Calculated properties

A neutral Ga_In center in InGa2Te4 (space group I-4, no. 82) (35-atom simulation cell) was studied in HSE, where its DOS within ~0.4 eV of E_F equals 0.445 states/eV per atom.

the Sc5AsSe5(100) surface (space group C2/m, no. 12) (film thickness 5.7 Å) was studied in HSE12s, where its calculated band gap equals 0.0 eV.

KNaLi4Ag2I8 (space group Cm, no. 8) was studied in DFT-LDA, where its reciprocal of the direction-averaged inverse hole effective mass equals 1.476 m₀.

A W_V center in VPt4 (space group C2/m, no. 12) (on 1 of 6 sublattice sites) was studied in HSE, where its DOS within ~0.4 eV of E_F equals 0.783 states/eV per atom.